We ran r2SCAN ΔSCF on r2SCAN+rVV10 geometries on a surface Ni atom (bonded to 6 Al and 4 Ni, and to P of the adsorbate; level with the adsorbate-free surface's top heavy atom) beside intact adsorbed PH3 on clean NiAl(110) slab (θ = 1.08 nm⁻²) (remark: its lab check passed, but had no case like this) and found that its Fermi-referenced Ni 2p3/2 XPS binding energy calibrated to a single measured peak is 853.25 eV, its XPS chemical shift of Ni 2p3/2 from the substrate component is 0.38 eV, its Ni 2p3/2 CLS in the initial-state approximation, relative to the substrate peak is 0.45 eV and its screening component of the substrate-referenced nickel 2p3/2 binding-energy shift is -0.07 eV. When a surface Ni atom (bonded to 4 Si, and to C of the adsorbate; 0.1 Å above the adsorbate-free surface's top heavy atom) beside reacted hexafluorobutadiene (split into C4F5 (on Ni and Si) and F (on Si)) on bare NiSi(010), in the setting Pnma, whose b is the shortest axis (coverage 0.89 per nm²) is calculated with r2SCAN ΔSCF on r2SCAN+rVV10 geometries (remark: its lab check passed, but had no case like this; the thin slab distorts; the surface is metastable, as it has a lower form; its calibration, in a metal, may not carry over; other products may be lower), the Fermi-referenced Ni 2p3/2 XPS binding energy calibrated to a single measured peak is 853.27 eV.